Formula  Case  Method  Remark  Quadrupole coupling C_Q of ¹⁷O [MHz]
InGaZnO4 in a low-density amorphous state at 5.53 g/cm³  O atom (bonded to 1 In and 3 Zn; 2.60 Å from the defect) at interstitial H (charge +1; as a hydroxyl; nearest metals Zn at 2.3 Å, Ga at 2.4 Å, Zn at 2.8 Å, Zn at 2.9 Å and Zn at 3.1 Å)  LAK on r2SCAN geometries  such values missed their lab check; a learned potential made the glass  -3.25